{"compound": "TiN (100), bare", "system": "bis(acetylacetonato)dioxomolybdenum adsorbed on a full inhibitor layer of butanethiol (bound by BuSH → C4H9S* + ½ H2; 5.6 per nm²), 1.78 nm² supercell", "method": "transition-state theory on r²SCAN+rVV10", "remark": "not checked against measurements; its electronic state is in doubt; the reference layer relaxed to a lower form; with estimated vibrations", "log10[k_des,mol (s⁻¹)] at 150 °C": 12.5}
{"compound": "α-cristobalite SiO2(101) (Si-H coverage 4.9 nm⁻²)", "system": "tetrakis(ethylmethylamido)hafnium adsorbed, 1.63 nm² supercell", "method": "transition-state theory on ωB97M-V//r²SCAN+rVV10", "remark": "not checked against measurements", "log10[k_des,mol (s⁻¹)] at 150 °C": 10.6, "log10[k_des,mol (s⁻¹)] at 250 °C": 12.2}